DFT results

La2PdAl (P4/mmm) was studied in PBEsol, where its density of states within about 0.2 eV of the Fermi energy equals 0.869 states/eV per atom and its average Fermi velocity equals 4.212 10⁵ m/s.
Within PBEsol, spinel CdAl2O4 (P = 4 GPa) is found to have a computed E_gap of 2.82 eV.
Within r2SCAN, In2BiSe (indium bismuth selenide) (R-3m, No. 166) (fixed In2BiTe cell) is found to have a computed E_gap of 0.00 eV.
Within PBEsol+DMFT, intermetallic Co3Ni (Pmmn, No. 59) is found to have a long-time d-shell moment in the paramagnet (maximum over sites) of 0.836 Bohr magnetons, a largest instantaneous d-electron local moment of 1.624 Bohr magnetons and a mass enhancement m*/m of 2.260.
intermetallic CsKCa2Bi2 (P4mm, No. 99) was studied in PET-OMat-S (machine-learned potential), where its bulk modulus K equals 15 GPa.
Within PET-OMat-S (machine-learned potential), H6FeO3F3 (R3m, No. 160) (remark: not the ground state; doubtful: it relaxed to a cell whose proportions differ from the given one's by over 8%) is found to have an arithmetic mean of the Voigt and Reuss shear moduli of 6.45 GPa, a Hill Young's modulus E_H of 18.14 GPa, an elastic stiffness constant C11 of 57.82 GPa, an elastic stiffness constant C12 of 37.26 GPa, an elastic stiffness constant C13 of 30.84 GPa and an elastic stiffness constant C33 of 26.99 GPa.
BaLaNiPO6 (Cm, No. 8) was studied in GAM (remark: doubtful: it includes the strain energy of another functional's geometry), where its ΔH_f equals -1.88 eV/atom.
intermetallic AuCu2Li (I-4m2, No. 119) (+0.8% (110) biaxial strain) was studied in HSE06, where its computed E_gap equals 0.00 eV.
NaAlSi (P4/nmm) (-2% biaxial strain in the (001) plane) was studied in PET-OMat-S (machine-learned potential), where its strain-induced change in total energy equals 5.200 meV atom⁻¹ and its direction-averaged in-plane stress σ_ip (positive for tension) equals -2.082 GPa.
Within PBEsol, intermetallic Cu5Co7 (P3m1, No. 156) (fixed Ru5Co7 cell) is found to have a magnetization M of 0.99 μB per atom.
Within r2SCAN, intermetallic RhCoInAl (F-43m, No. 216) (remark: doubtful: the cells may be in different spin or electronic states, so their differences needn't come from the stated change) is found to have an elastic stiffness constant C44 of 80.55 GPa.
B1 InP (-1.5% (001) biaxial strain) was studied in r2SCAN, where its density of states within about 0.2 eV of the Fermi energy equals 0.491 states/eV per atom, its average Fermi velocity equals 7.000 10⁵ m/s, its strain-induced change in total energy equals 5.775 meV atom⁻¹ and its direction-averaged in-plane stress σ_ip (positive for tension) equals -3.042 GPa.